crystal & space group & system & functional & result \\
\hline
monoclinic La$_3$Pt$_2$Si$_4$ & No. 12 & (001) slab, film thickness 8.3 Å & r²SCAN & work function φ 3.57 eV \\
Ca4RhAu3 & R-3m & (10-10) surface, 7.2 Å film & HSE & calculated band-gap energy 0.00 eV \\
cubic NbCo$_4$Ni & No. 216 & $\mathrm{V_{Ni}}$[0] defect, 24-site supercell & r²SCAN & electronic density of states near the Fermi level (within about 0.4 eV) 0.960 states/eV per atom; spin polarization near the Fermi level -55.37 %; net spin magnetic moment per cell 23.36 μB; maximum spin magnetic moment on a single atom 1.734 μB \\
orthorhombic HfTi$_2$N & No. 65 & (100) slab, film thickness 4.6 Å & GGA-PBEsol & surface energy 2.12 J/m^2 \\